Computed values

Crystal & Case & Functional & Remark & Result \\
\hline
a 5-atom Rh cluster on Ru(0001), with a quarter layer of O in hcp hollows (2×2) & lowest form found, unreacted with the surface & r2SCAN+rVV10 & this method missed its lab check; a larger cell may hold a lower, longer shape; rests on an intact structure that is metastable against reacting with the surface; the program warned about an electronic state; the slab's magnetism may be an artefact & detachment energy of one atom to an isolated adatom 0.94 eV \\
clean (110) surface of tungsten & Mo(CO)6 adsorbed on a full inhibitor layer of pyridine (bound by pyridine → C5H4N* + ½ H2; 4.7 per nm²), supercell area of 1.48 nm² & r2SCAN+rVV10 & - & shortest distance from the molecule's O to an inhibitor's H 2.46 Å; z(Mo, precursor) − z(top heavy atom, undisturbed layer) 3.1 Å; Q$_{Bader}$(adsorbate) -0.07 e \\
reaction Al(C2H5)* + H* → Al* + C2H6* on Al-terminated γ-TiAl(110) & - & RPBE//rev-vdW-DF2 & this method puts whole depositions too far uphill & ΔE of reaction with adsorbates at infinite separation 0.69 eV \\
bare TiN(100) & H2 adsorbed on a full inhibitor layer of ethanol (bound by EtOH → C2H5O* + ½ H2; 6.7 per nm²), 1.78 nm² cell & r2SCAN+rVV10 & - & shortest H–Ti distance between the molecule and the surface (H in the molecule, Ti in the surface) 2.12 Å; Q$_{Bader}$(adsorbate) -0.01 e \\
amorphous In-Ga-Zn oxide (In:Ga:Zn = 1:1:2) & O atom (neighbours Ga at 1.80 Å (which has 4 O), Zn at 1.92 Å (4 O), In at 2.08 Å (5 O)), defect-free, quenched sample 2, 1 eV broadening, energy scale calibrated to ZnO's measured peak & LAK with a full core hole on r2SCAN geometries & such values missed their lab check; a learned potential made the glass & X-ray absorption onset E$_{onset}$ at the O K edge (0.25 Mb criterion) 532.08 eV; center of mass of the O K-edge XAS spectrum between 528 and 548 eV 538.34 eV; oxygen K-shell absorption peak energy E$_p$ (only peak) 536.5 eV \\
gas-phase reaction Zr(NMe2)(OiPr)3 → Zr(NMe2)(OiPr)2 + OiPr & - & a collision-limit estimate on CCSD(T)//PBE0-D3(BJ) & not checked against measurements & common logarithm of an upper bound on the high-pressure-limit rate constant in s⁻¹ at 200 °C -33.4; common logarithm of an upper bound on the high-pressure-limit rate constant in s⁻¹ at 300 °C -24.0; common logarithm of an upper bound on the high-pressure-limit rate constant in s⁻¹ at 400 °C -17.4 \\
gas-phase dissociative attachment (e + Si(CF$_3$)$_2$ → CF$_3$⁻ + Si(CF$_3$)) & - & PBE0-D3(BJ)//ωB97X-D3(BJ) & not checked against measurements & thermochemical reaction threshold ΔE(0 K) 1.27 eV \\
Ti on Mo's site beside O on S's site in free-standing monolayer 2H-MoS2 & - & r2SCAN+rVV10 & a lower bound, as the guest's own compounds aren't counted; not checked against measurements & E$_f$(q = 0) (Mo-rich, Ti from hcp Ti, O from O$_2$ gas) -3.40 eV; E$_f$(q = 0) (S-rich, Ti from hcp Ti, O from O$_2$ gas) -4.79 eV \\